Mg2Ni3FeO8 (R3m, rhombohedral) / DFT (r2SCAN) / heat of formation: -1.73 eV atom⁻¹
NaPbNbTcO6 (Cm, monoclinic) / DFT (r2SCAN) / largest site-resolved magnetic moment: 1.57 μ_B / Js: 0.00 T / E(lowest non-FM order) − E(FM): -115 meV per magnetic atom
Zr5Al3 (I4/mcm, tetragonal) / DFT (PBE) / density ρ: 5.39 g/cm³ / signed distance to the hull of all other phases (positive above): 39 meV/atom / cohesive energy: 5.54 eV atom⁻¹ / DOS at EF: 1.06 per eV per atom; vs experiment: Zr5Al3 (phase not stated): density 5.392 g/cm³ (X-ray density)
NaCuPdO2 (Imma, orthorhombic) / hybrid DFT (HSE06) / calculated electronic band gap: 2.31 eV
olivine-type calcium thiosilicate / hybrid DFT (HSE06) / calculated minimum direct energy gap: 4.26 eV / density ρ: 2.25 g/cm³ / signed distance to the hull of all other phases (positive above): -37 meV/atom
K3Mn2Cl7 (I4/mmm, tetragonal) / r2SCAN+U / net spin moment: 0.00 μB/atom
cubic spinel cobalt ferrite / r2SCANh / band gap calculated with the r2SCANh hybrid functional: 1.06 eV / minimum direct gap minus fundamental gap from r2SCANh: 0.94 eV
Tl2Sr2SnS4 (P-3m1, trigonal) / hybrid DFT (HSE06) / calculated electronic band gap: 1.98 eV